Computed values

formula  symmetry  functional  result
K3CeSc2S6  C2/m  DFT (r2SCAN)  CBM effective mass 0.96 m₀
Li2AmBr6  P-31m  r2SCAN+rVV10  mean Bader charge on lithium atoms 0.91 e; mean Bader charge on americium atoms 1.94 e; mean Bader charge on bromine atoms -0.63 e
calcium thiocyanate (Ca(SCN)2)  C2/c  DFT (r2SCAN)  incompressibility 33 GPa
BaMgRhIn2  P4/mmm  DFT (r2SCAN)  magnitude of the In quadrupole coupling constant 527 MHz; highest ν_NQR(In) 87.1 MHz